First-principles data

Compound	Space group	Functional	Incompressibility [GPa]
Ir5Zn2SiB2	P4/mbm	DFT (r2SCAN)	278
V4Si3O16	I-43d, #220	r2SCAN+U	23